Computed values

We ran r²SCAN+rVV10 on an F atom (bonded to Hf of the surface; F-surface Hf 1.97 Å) of reacted NF3 (split into NO (with O from the slab, on O) and 3 × F (on Hf)) on OH-terminated m-HfO₂(001) (7.6 bridging OH nm⁻²) (θ = 0.95 nm⁻²) (remark: other products may be lower) and found that its vertical distance above the highest heavy atom of the adsorbate-free surface is 0.7 Å.